Task: estimate the DFT (r2SCAN) result for the 121Sb Mössbauer spectrum of Sc2Ru5B2Sb (P4/mbm).
Answer: isomer shift against InSb (Sb) 3.48 mm/s, quadrupole coupling (Sb) -7.46 mm/s, field gradient Vzz (Sb) 17.0 ×10²¹ V/m² and field gradient's asymmetry (Sb) 0.00

Q: What does r2SCAN+rVV10 give for antimony-121 Mössbauer spectra of CdKSb (P4/nmm, no. 129)?
A: The isomer shift against InSb (Sb) is 0.44 mm/s, the quadrupole coupling (Sb) is -0.53 mm/s, the field gradient Vzz (Sb) is 1.22 ×10²¹ V/m² and the field gradient's asymmetry (Sb) is 0.00.

Q: What does DFT (r2SCAN) give for antimony-121 Mössbauer spectra of BiO₆RhSb (P3̄1c, no. 163)?
A: The isomer shift against InSb (Sb) is 6.74 mm/s, the quadrupole coupling (Sb) is -2.14 mm/s, the field gradient Vzz (Sb) is 4.89 ×10²¹ V/m² and the field gradient's asymmetry (Sb) is 0.00.

Q: What does r2SCAN+rVV10 give for antimony-121 Mössbauer spectra of SSbY₂ (R3̄m, no. 166)?
A: The isomer shift against InSb (Sb) is 1.63 mm/s, the quadrupole coupling (Sb) is -1.14 mm/s, the field gradient Vzz (Sb) is 2.60 ×10²¹ V/m² and the field gradient's asymmetry (Sb) is 0.00.

Q: What does r2SCAN+rVV10 give for the 121Sb Mössbauer spectrum of CsSbS2 (P21/c)?
A: The isomer shift against InSb (Sb) is -4.07 mm/s, the quadrupole coupling (Sb) is 12.46 mm/s, the field gradient Vzz (Sb) is -28.4 ×10²¹ V/m² and the field gradient's asymmetry (Sb) is 0.64.